r²SCAN predicts that ZrRu2Ge in P4/mmm has a lowest optical phonon at the zone centre (negative if imaginary) of 101.8 cm⁻¹, a mean linear thermal expansion coefficient at 300 K of 7.955 10⁻⁶/K and a mean Grüneisen parameter at 300 K of 2.042.

SevenNet-0 (machine-learned potential) gives tetragonal Al$_{7}$PSb$_{6}$ in No. 119 a lowest optical phonon at the zone centre (negative if imaginary) of 35.36 cm⁻¹.